SiRu2O6 (P-31m) by DFT-r2SCAN => DOS near E_F (about ±0.2 eV) 0.371 states/eV per atom, spin polarization around the Fermi energy 88.97 %, largest on-site spin moment 0.727 μ_B
ZnLaPtAu (R3m), on the lattice of MgLaPtAu by DFT-r2SCAN => basal-plane ρλ 12.60 10⁻¹⁶ Ω m², ρ_0λ along c 24.22 10⁻¹⁶ Ω m²
Sc2BiSe (R-3m) by DFT-PBEsol => C13 59.10 GPa, C33 119.5 GPa, C44 60.89 GPa, Poisson's ratio (Voigt–Reuss–Hill average) 0.266, longitudinal sound speed in the polycrystalline material 4.375 km/s, v_t (polycrystal) 2.471 km/s
La3YO (Pm-3m), at 0.5 GPa by DFT-HSE06 (remark: without LO-TO splitting) => highest Γ-point phonon frequency 268 cm⁻¹
WRu3Co2 (P-6m2) by DFT-r2SCAN => DOS near E_F (about ±0.2 eV) 1.020 states/eV per atom, spin polarization around the Fermi energy -1.54 %, largest on-site spin moment 1.777 μ_B
AgCr4NiS8 (F-43m), cell parameters taken from AgCr4NiSe8 by DFT-HSE06 (remark: doubtful) => net spin moment 0.6 μB per atom
BaSr3Zn4In4 (Pm) by BEEF-vdW => DOS near E_F (about ±0.4 eV) 0.573 states/eV per atom
TiTeHBr (R3m) by PBEsol+DMFT => largest long-lived d-shell local moment in the paramagnetic state 0.055 μ_B, maximum equal-time d-shell moment 1.549 μ_B
Y2IrNiB2N2 (P-4m2) by DFT-r2SCAN => bulk resistivity at room temperature 29 μΩ-cm
Ta2V2AlSn (C2/m) by DFT-r2SCAN => DOS near E_F (about ±0.4 eV) 0.735 states/eV per atom, maximum phonon frequency at Γ (simulation cell) 486.0 cm⁻¹, ΔH_mix relative to TaVSn (Imma) and TaVAl (Imma) -18.14 meV atom⁻¹
NiAs-type TiSe by DFT (LDA) => DOS near E_F (about ±0.2 eV) 0.672 states/eV per atom, Fermi-surface average of v_F 2.309 10⁵ m/s
PNO (Cc), +1% biaxial strain in the (001) plane by vdW-DF3-opt2 => cell volume per atom 13 Å³/atom
Ca2VO3 (Immm), uniaxial [010] strain of +1.6% by DFT-HSE06 => net spin moment 0.0 μB per atom
Rb2CdF4 (I4/mmm), -0.8% biaxial strain in the (001) plane by HSEsol => theoretical E_g 5.7 eV
Al2AsSb (P-4m2), biaxially strained by -1.2% in the (001) plane by DFT-HSE06 => cell volume per atom 26 Å³/atom
Zr2AuAg (P4mm) by AM05 => formation energy from the elements -0.4 eV atom⁻¹